Computed values

crystal  symmetry  system  theory  remark  true tensile stress at 47.5% strain [GPa]
cubic titanium mononitride (TiN)  #225  under uniaxial tension along [111], all other stress components relaxed  DFT-PBEsol  past the first instability in r2SCAN  106.5